{"compound": "ZnInGaO4", "space_group": "R3m", "system": "Pt on In's site, ordered model, charge +1, no free-carrier scattering, 1e20 defects/cm³", "method": "r2SCAN + T-matrix and Boltzmann transport", "remark": "this method missed its lab check on dopants that give free carriers; the defect's scattering is probably a little low; the real, disordered material conducts heat much less well", "lattice thermal conductivity perpendicular to the c axis at 300 K [W m⁻¹ K⁻¹]": 24.7, "c-axis lattice thermal conductivity κL at 300 K [W m⁻¹ K⁻¹]": 18.5}
{"compound": "Hf₀.₅Zr₀.₅O₂:Ta,N (Pbcn, Ta cation fraction 3.12%, N anion fraction 1.56%)", "system": "fully relaxed Zr₁₆Hf₁₅TaO₆₃N supercell, one special quasi-random structure", "method": "PBEsol", "remark": "not checked against measurements", "energy above the polar orthorhombic phase (Pca2_1) [meV per formula unit]": 82.5}